amorphous InGaZnO4 (a-InGaZnO4), O atom (bonded to 2 Ga and 1 Zn; 3.58 Å from the defect) at an O vacancy holding one H (charge +1; as H on metal; the missing O was bonded to 1 In and 2 Ga; nearest metals Ga at 1.9 Å, Ga at 2.1 Å, In at 2.3 Å, Zn at 2.8 Å and Zn at 3.1 Å) / HSE06 on r2SCAN geometries (remark: such values missed their lab check; a learned potential made the glass; includes a lasting rearrangement of the glass) / ¹⁷O C_Q 4.52 MHz
a-In–Ga–Zn–O with cation ratio In:Ga:Zn = 3:1:2, O atom (bonded to 2 In and 1 Zn; 3.85 Å from the defect) at interstitial H (charge -1; as H on metal; nearest metals Zn at 1.8 Å, In at 1.9 Å, In at 2.8 Å, Zn at 3.1 Å and Ga at 3.3 Å) / HSE06 on r2SCAN geometries (remark: such values missed their lab check; a learned potential made the glass; usually not the lowest form at this charge) / ¹⁷O C_Q 4.35 MHz
amorphous gallium-zinc oxide (1:1 Ga:Zn), O atom (bonded to 1 Ga and 2 Zn; 3.97 Å from the defect) at an O vacancy holding one H (charge +1; as H on metal; the missing O was bonded to 2 Ga and 1 Zn; nearest metals Zn at 1.9 Å, Ga at 2.1 Å, Ga at 2.2 Å, Ga at 3.2 Å and Zn at 3.2 Å) / HSE06 on r2SCAN geometries (remark: such values missed their lab check; a learned potential made the glass) / ¹⁷O C_Q 5.28 MHz
amorphous In-Ga-Zn oxide (In:Ga:Zn = 2:1:1), O atom (bonded to 4 In; 3.47 Å from the defect) at an O vacancy holding one H (charge -1; as H on metal; the missing O was bonded to 3 In and 1 Ga; nearest metals In at 1.8 Å, In at 2.4 Å, Ga at 2.6 Å, In at 3.5 Å and In at 3.6 Å) / LAK on r2SCAN geometries (remark: such values missed their lab check; a learned potential made the glass; it may ionize in a larger cell; metals trap two of the electrons, and in HSE06 such forms are almost never as stable as charge +1; includes a lasting rearrangement of the glass) / ¹⁷O C_Q 3.72 MHz
amorphous In-Ga-Zn oxide (In:Ga:Zn = 1:1:2), O atom (bonded to 1 In and 3 Zn; 3.83 Å from the defect) at an O vacancy (charge 0; the missing O was bonded to 2 In and 1 Ga; nearest metals In at 2.0 Å, In at 2.4 Å, Ga at 2.6 Å, Zn at 3.1 Å and In at 3.8 Å) / HSE06 on r2SCAN geometries (remark: such values missed their lab check; a learned potential made the glass) / ¹⁷O C_Q -1.54 MHz
a-In–Ga–Zn–O with cation ratio In:Ga:Zn = 5:1:6, O atom (bonded to 3 In and 1 Zn; 3.36 Å from the defect) at an O vacancy (charge +2; the missing O was bonded to 1 In and 3 Zn; nearest metals Zn at 2.0 Å, In at 2.3 Å, Zn at 2.4 Å, Zn at 2.5 Å and In at 3.6 Å) / r2SCAN (remark: such values missed their lab check; a learned potential made the glass; the sign means little, as η is near 1) / ¹⁷O C_Q 2.50 MHz / asymmetry parameter η of the electric field gradient tensor 0.93
amorphous indium-gallium oxide (3:1 In:Ga), O atom (bonded to 3 In and 1 Ga; to 3 In without the defect; 2.96 Å from the defect) at an O vacancy holding one H (charge +1; as H on metal; the missing O was bonded to 3 In and 1 Ga; nearest metals In at 2.0 Å, In at 2.2 Å, In at 2.3 Å, Ga at 2.9 Å and In at 3.7 Å) / LAK on r2SCAN geometries (remark: such values missed their lab check; a learned potential made the glass) / ¹⁷O C_Q -1.21 MHz
a-In–Ga–Zn–O with cation ratio In:Ga:Zn = 1:3:2, O atom (bonded to 1 In and 2 Zn at 1.88 to 2.12 Å), defect-free, quenched sample 2 / HSE06 on r2SCAN geometries (remark: such values missed their lab check; a learned potential made the glass) / ¹⁷O C_Q 6.17 MHz
amorphous indium-gallium oxide (2:1 In:Ga), O atom (bonded to 4 In; to 5 In without the defect; 2.90 Å from the defect) at interstitial H (charge +1; as a hydroxyl; nearest metals In at 2.6 Å, In at 2.6 Å, In at 2.9 Å, In at 3.2 Å and Ga at 3.4 Å) / LAK on r2SCAN geometries (remark: such values missed their lab check; a learned potential made the glass) / ¹⁷O C_Q -1.93 MHz
amorphous Ga2O3, O atom (bonded to 3 Ga; 3.18 Å from the defect) at an O vacancy (charge 0; the missing O was bonded to 3 Ga; nearest metals Ga at 1.5 Å, Ga at 1.6 Å, Ga at 2.2 Å, Ga at 3.4 Å and Ga at 3.5 Å) / HSE06 on r2SCAN geometries (remark: such values missed their lab check; a learned potential made the glass) / ¹⁷O C_Q 5.52 MHz
a-In–Ga–Zn–O with cation ratio In:Ga:Zn = 2:1:2, O atom (bonded to 2 In and 1 Zn; 1.61 Å from the defect) at an O vacancy holding two H (charge +2; as one H on metal and a hydroxyl; the missing O was bonded to 2 In and 2 Zn; nearest metals In at 2.2 Å, In at 2.6 Å, Zn at 2.7 Å, Zn at 3.0 Å and In at 3.8 Å) / HSE06 on r2SCAN geometries (remark: such values missed their lab check; a learned potential made the glass; the structure isn't a minimum in HSE06) / ¹⁷O C_Q 4.37 MHz
amorphous Ga-Zn oxide (Ga:Zn = 1:2), O atom (bonded to 3 Ga; 4.00 Å from the defect) at interstitial H (charge +1; as a hydroxyl; nearest metals Ga at 2.4 Å, Zn at 2.4 Å, Zn at 2.4 Å, Zn at 2.7 Å and Zn at 2.9 Å) / r2SCAN (remark: such values missed their lab check; a learned potential made the glass; includes a lasting rearrangement of the glass) / ¹⁷O C_Q 5.62 MHz / asymmetry parameter η of the electric field gradient tensor 0.49
amorphous In-Zn oxide (In:Zn = 1:3), O atom (bonded to 2 In and 2 Zn at 1.95 to 2.24 Å), defect-free, quenched sample 4 / HSE06 on r2SCAN geometries (remark: such values missed their lab check; a learned potential made the glass) / ¹⁷O C_Q -1.65 MHz
amorphous indium-gallium oxide (1:2 In:Ga), O atom (bonded to 1 In and 2 Ga at 1.87 to 2.10 Å), defect-free, quenched sample 2 / HSE06 on r2SCAN geometries (remark: such values missed their lab check; a learned potential made the glass) / ¹⁷O C_Q 5.35 MHz
a-In–Ga–Zn–O with cation ratio In:Ga:Zn = 5:1:3, O atom (bonded to 3 In; 3.08 Å from the defect) at an O vacancy holding one H (charge +1; as H on metal; the missing O was bonded to 3 In and 1 Zn; nearest metals In at 2.0 Å, In at 2.2 Å, Zn at 2.2 Å, In at 2.7 Å and In at 3.5 Å) / r2SCAN (remark: such values missed their lab check; a learned potential made the glass; the sign means little, as η is near 1) / ¹⁷O C_Q -2.74 MHz / asymmetry parameter η of the electric field gradient tensor 0.91
amorphous In2O3 (a-In2O3), O atom (of a hydroxyl; neighbours In at 2.31 Å (which has 6 O), In at 2.32 Å (6 O), In at 2.49 Å (6 O); H at 0.970 Å; 0.97 Å from the defect) at interstitial H (charge -1; as a hydroxyl; nearest metals In at 2.6 Å, In at 2.7 Å, In at 2.7 Å, In at 2.8 Å and In at 2.9 Å) / r2SCAN (remark: such values missed their lab check; a learned potential made the glass; it may ionize in a larger cell; metals trap two of the electrons, and in HSE06 such forms are almost never as stable as charge +1) / ¹⁷O C_Q -6.15 MHz / asymmetry parameter η of the electric field gradient tensor 0.05
amorphous In-Ga-Zn oxide (In:Ga:Zn = 3:1:1), O atom (bonded to 3 In and 1 Zn; 3.82 Å from the defect) at an O vacancy (charge +2; the missing O was bonded to 3 In; nearest metals In at 2.2 Å, In at 2.2 Å, In at 2.7 Å, In at 3.4 Å and In at 3.6 Å) / HSE06 on r2SCAN geometries (remark: such values missed their lab check; a learned potential made the glass; includes a lasting rearrangement of the glass) / ¹⁷O C_Q 1.61 MHz
a-In–Ga–Zn–O with cation ratio In:Ga:Zn = 1:1:4, O atom (bonded to 2 In and 1 Zn; 3.03 Å from the defect) at an O vacancy holding one H (charge +1; as H on metal; the missing O was bonded to 1 In, 1 Ga and 1 Zn; nearest metals In at 1.8 Å, Zn at 2.5 Å, Ga at 2.6 Å, In at 3.2 Å and Zn at 3.4 Å) / HSE06 on r2SCAN geometries (remark: such values missed their lab check; a learned potential made the glass) / ¹⁷O C_Q 4.34 MHz
amorphous indium-zinc oxide (5:1 In:Zn), O atom (bonded to 3 In and 1 Zn; 3.22 Å from the defect) at an O vacancy (charge +2; the missing O was bonded to 3 In and 1 Zn; nearest metals Zn at 2.5 Å, In at 2.6 Å, In at 2.7 Å, In at 2.7 Å and In at 3.0 Å) / r2SCAN (remark: such values missed their lab check; a learned potential made the glass; the sign means little, as η is near 1) / ¹⁷O C_Q -3.06 MHz / asymmetry parameter η of the electric field gradient tensor 0.95
a-In–Ga–Zn–O with cation ratio In:Ga:Zn = 4:2:3, O atom (bonded to 3 In; 2.61 Å from the defect) at an O vacancy holding two H (charge +2; as one H on metal and a hydroxyl; the missing O was bonded to 3 In; nearest metals In at 2.0 Å, In at 2.2 Å, In at 2.2 Å, Ga at 3.0 Å and Zn at 3.1 Å) / HSE06 on r2SCAN geometries (remark: such values missed their lab check; a learned potential made the glass) / ¹⁷O C_Q 6.10 MHz
amorphous indium-zinc oxide (1:1 In:Zn), O atom (neighbours Zn at 1.96 Å (which has 4 O), In at 2.12 Å (5 O), In at 2.13 Å (5 O), In at 2.23 Å (5 O); 3.53 Å from the defect) at an O vacancy (charge +2; the missing O was bonded to 4 In; nearest metals In at 1.8 Å, In at 2.3 Å, In at 2.7 Å, In at 2.7 Å and In at 3.4 Å) / LAK on r2SCAN geometries (remark: such values missed their lab check; a learned potential made the glass; the structure isn't a minimum in HSE06; includes a lasting rearrangement of the glass) / ¹⁷O C_Q -1.77 MHz / asymmetry parameter η of the electric field gradient tensor 0.62
amorphous In-Ga oxide (In:Ga = 1:5), O atom (bonded to 3 Ga at 1.82 to 1.92 Å), defect-free, quenched sample 1 / LAK on r2SCAN geometries (remark: such values missed their lab check; a learned potential made the glass) / ¹⁷O C_Q 5.15 MHz
amorphous In-Ga-Zn oxide (In:Ga:Zn = 2:3:1), O atom (bonded to 1 In, 1 Ga and 1 Zn; 3.07 Å from the defect) at interstitial H (charge -1; as H on metal; nearest metals Zn at 1.6 Å, Ga at 2.6 Å, Ga at 2.7 Å, Ga at 3.1 Å and Ga at 3.1 Å) / LAK on r2SCAN geometries (remark: such values missed their lab check; a learned potential made the glass; usually not the lowest form at this charge) / ¹⁷O C_Q -4.61 MHz
a-In–Ga–Zn–O with cation ratio In:Ga:Zn = 2:1:3, O atom (bonded to 1 In, 1 Ga and 2 Zn; 3.34 Å from the defect) at an O vacancy holding two H (charge +2; as one H on metal and a hydroxyl; the missing O was bonded to 1 In and 3 Zn; nearest metals Zn at 1.7 Å, Zn at 2.2 Å, Zn at 2.2 Å, In at 2.5 Å and Zn at 3.0 Å) / LAK on r2SCAN geometries (remark: such values missed their lab check; a learned potential made the glass) / ¹⁷O C_Q 3.91 MHz
amorphous gallium-zinc oxide (2:1 Ga:Zn), O atom (bonded to 3 Ga; 3.15 Å from the defect) at an O vacancy (charge +2; the missing O was bonded to 3 Ga; nearest metals Ga at 2.2 Å, Ga at 2.2 Å, Ga at 2.8 Å, Ga at 3.3 Å and Zn at 3.4 Å) / HSE06 on r2SCAN geometries (remark: such values missed their lab check; a learned potential made the glass; includes a lasting rearrangement of the glass; the sign means little, as η is near 1) / ¹⁷O C_Q 4.87 MHz
amorphous indium-gallium oxide (1:1 In:Ga), O atom (bonded to 2 In and 1 Ga; 2.90 Å from the defect) at an O vacancy holding one H (charge -1; as H on metal; the missing O was bonded to 2 In and 1 Ga; nearest metals In at 1.8 Å, In at 2.1 Å, Ga at 2.1 Å, In at 3.7 Å and Ga at 3.7 Å) / LAK on r2SCAN geometries (remark: such values missed their lab check; a learned potential made the glass; metals trap two of the electrons, and in HSE06 such forms are almost never as stable as charge +1) / ¹⁷O C_Q 5.17 MHz